DFT results

With DFT (r2SCAN), we obtain for a regular Si-Si bond with added H and NH2 near the interface of nitrided SiO2 on Si(001) (1.2 Å into the Si from interface 1) (remark: one site in one model; a metastable level in HSE06; a lower structure may be missing; the same calculation in HSE06 missed its lab check) a trap energy E_T − E_V for the +2/+1 transition, referenced to the Si valence band of 0.00 eV.